First-principles data

| Crystal | Symmetry | Case | Theory | Remark | Result |
|---|---|---|---|---|---|
| MnSnZn | No. 129 | on the lattice of MnZnGe | PBEsol | - | density of states within about 0.2 eV of the Fermi level 0.457 states/eV per atom; spin polarisation near the Fermi level -18.73 %; largest spin moment on one atom 2.022 μB |
| Ag2BiBr6Na | No. 146 | - | rVV10 | doubtful: it includes the strain energy of another functional's geometry | formation energy -0.97 eV/atom |